1. indium zinc oxide (amorphous, 2 In per 1 Zn), O atom (bonded to 4 In; 2.59 Å from the defect) at interstitial H (charge -1; as H on metal; nearest metals In at 1.8 Å, In at 1.8 Å, In at 3.2 Å, In at 3.5 Å and In at 3.6 Å): LAK on r²SCAN geometries (remark: such values missed their lab check; a learned potential made the glass; usually not the lowest form at this charge; includes a lasting rearrangement of the glass) nuclear quadrupole coupling constant C_Q of ¹⁷O -1.33 MHz
2. β-Si₃N₄(10-10) with NH₂ and NH coverages of 4.5 and 4.5 nm⁻², band of the symmetric N-H stretch of hydrogen-bonded NH2 bonded to Si (one mode per cell) at the reacting site after the step N-H* + SiMe3(NMe2) → N-SiMe3* + HNMe2, 1.3 nm² cell: GGA-PBEsol (remark: such values missed their lab check in r2SCAN+rVV10; the product may have lower forms) harmonic vibrational wavenumber ν̃ 3275 cm^-1